- rutile tin dioxide, complex of a substitutional Ga impurity at the Sn site and a missing O atom, Q = +2, S = 1/2, point group ~Cs: PBEsol on HSE06 geometries combined contribution of all gallium atoms to the net spin magnetisation -0.01 electrons, combined contribution of all oxygen atoms to the net spin magnetisation 1.03 electrons, combined contribution of all tin atoms to the net spin magnetisation -0.03 electrons
- SiH3(NMe2) adsorbed on bare monoclinic ZrO2(001), coverage 0.93 per nm², reacted: split into SiC2H8N (on O and Zr) and H (on Zr), 1 Si-H bond opened: rev-vdW-DF2//r²SCAN+rVV10 (remark: not checked against measurements; the surface is metastable, as it has a lower form; other products may be lower) reactive chemisorption energy, gas-phase reference (negative = exothermic) -2.35 eV
- non-crystalline In-Zn oxide of metal composition In:Zn = 5:1, O atom (neighbours In at 2.11 Å (which has 5 O), In at 2.25 Å (6 O), In at 2.30 Å (5 O), In at 2.34 Å (6 O); 2.25 Å from the defect) at an O vacancy (charge +2; the missing O was bonded to 4 In; nearest metals In at 2.3 Å, In at 2.7 Å, In at 2.7 Å, In at 2.8 Å and In at 3.4 Å): r²SCAN with a full core hole (remark: such values missed their lab check; a learned potential made the glass) O K-edge XAS onset shift vs. the same atom in the defect-free structure 0.18 eV, O K-edge absorption centroid shift relative to the same atom without the defect -0.40 eV
- gaseous InHBr2, name: dibromohydridoindium: G0W0@ωB97X-D3(BJ)//ωB97X-D3(BJ) (remark: not checked against measurements) electron binding energy of occupied level 2, numbered downward from the highest with degenerate levels taken together 11.2 eV, electron binding energy of occupied level 3, numbered downward from the highest with degenerate levels taken together 11.8 eV, electron binding energy of occupied level 4, numbered downward from the highest with degenerate levels taken together 12.2 eV, electron binding energy of occupied level 5, numbered downward from the highest with degenerate levels taken together 15.0 eV, electron binding energy of occupied level 6, numbered downward from the highest with degenerate levels taken together 23.7 eV, electron binding energy of occupied level 7, numbered downward from the highest with degenerate levels taken together 25.9 eV